CaRh2GaSi (No. 107) | PBEsol (remark: without LO-TO splitting) | top optical phonon: 377 cm-1
Ti8Hg (No. 139) | BLYP | theoretical band gap: 0.00 eV